DFT results

formula	system	functional	average length of the stretching bonds [Å]
α-cristobalite SiO2(101) with 4.9 single silanols per nm²	band of the O-H stretch of weakly hydrogen-bonded OH bonded to Si (the lower in wavenumber of 2 such; one mode per cell) at the reacting site before the step O-SiMe3* + MoO2Cl2 → O-MoO2Cl* + SiMe3Cl (earlier: SiMe3(NMe2) binds at O-H and loses NMe2 as HNMe2), 1.6 nm² cell	GGA-PBEsol	0.984